According to r²SCAN, Ce-doped polar orthorhombic ZrO2 (Pca2₁) with Ce on 12.5% of cation sites ((001) film at 0% biaxial strain, one quasi-random Zr28Ce4O64 cell) (remark: not checked against measurements) has a lattice constant a of 5.323 Å, a lattice constant b of 5.123 Å and a lattice constant c of 5.155 Å.